DFT results

γ-cuprous bromide (F-43m, cubic) was studied in HSE06+D3, where its isotropic shear modulus equals 10.5 GPa, its isotropic Young's modulus equals 29.4 GPa, its isotropic Poisson's ratio equals 0.402, its elastic constant C11 equals 57.7 GPa, its elastic constant C12 equals 46.5 GPa and its elastic constant C13 equals 46.5 GPa. Experiment gives it a C11 of 43.5 GPa and a C12 of 34.9 GPa.